Calculations on adsorbed CH₃C(CH)CH₂ on the Al/Cu-terminated (001) facet of the η2 phase of CuAl (lattice parameters a > c > b) with rev-vdW-DF2 (remark: this method missed its lab check) yield a formation energy ΔE_f with respect to gaseous CH₄ and H₂ of 2.97 eV.